First-principles data

Crystal	Space group	System	Theory	Remark	Result
GeSi3	C2	-3% biaxial strain in the (001) plane	GGA-PBE	-	calculated band gap 0.00 eV
KBiTi2O6	Fm-3m, cubic	-	GGA-PBE	-	electron band mass 0.30 mₑ
Rb5CuSe3	P-62m, hexagonal	+3% equibiaxial strain in (11-20), other strain components zero	PET-OMat-S (machine-learned potential)	-	elastic strain energy 5.146 meV/atom; direction-averaged in-plane stress σip (positive for tension) 0.641 GPa
full-Heusler VFe2Al	-	+2% equibiaxial strain in (110), other strain components zero	GGA-PBE	-	elastic strain energy 14.25 meV/atom; direction-averaged in-plane stress σip (positive for tension) 9.482 GPa
rutile GeO2	P42/mnm, tetragonal	-	rigid-ion Morse (force field)	-	relative energy E_rel (reference: P3221 structure) -32.71 meV/atom
TaWS4	-	two-dimensional (2D) nanosheet	RPBE	-	work function φ 5.74 eV
Hf2Ti3N5	R-3m, rhombohedral	+2% equibiaxial strain in (0001), other strain components zero	GGA-PBE	-	average DOS within approximately ±0.2 eV of the Fermi level 0.419 states/eV per atom; elastic strain energy 14.71 meV/atom; direction-averaged in-plane stress σip (positive for tension) 10.88 GPa
Co3Ge2	P-6m2, hexagonal	[0001] axis strained uniaxially by +0.75%	optB88-vdW	-	average DOS within approximately ±0.2 eV of the Fermi level 0.906 states/eV per atom; spin polarization ratio near the Fermi energy -28.14 %; max. atomic spin moment ms 0.740 Bohr magnetons
KNbS3	R3m, rhombohedral	-	r²SCAN	-	E_form -1.18 eV per atom
WTiO4	Cmmm, orthorhombic	under biaxial strain of +1.5% in the (001) plane	GGA-PBEsol	-	distance from titanium to the furthest atom in its first coordination sphere 2.022 Å; strain along the (001) plane normal -1.231 %
Al	Fm-3m, cubic	-	rSCAN	doubtful	average band velocity magnitude at EF 14.83 10⁵ m/s
SrVAs2	I4/mmm	-	GGA-PBEsol	-	E_form -0.72 eV per atom